According to LAK on r²SCAN geometries, an In atom (bonded to 6 O; 4.00 Å from the defect) at an O vacancy holding one H (charge -1; as H on metal; the missing O was bonded to 1 In, 1 Ga and 2 Zn; nearest metals Zn at 1.7 Å, Ga at 2.0 Å, Zn at 2.3 Å, In at 2.5 Å and Zn at 3.2 Å) in reduced-density amorphous InGaZnO<sub>4</sub> (ρ = 4.75 g cm⁻³) (remark: such values missed their lab check, which had only other elements; a learned potential made the glass; it may ionize in a larger cell; metals trap two of the electrons, and in HSE06 such forms are almost never as stable as charge +1) has a QCC C_Q for In-115 of -202 MHz.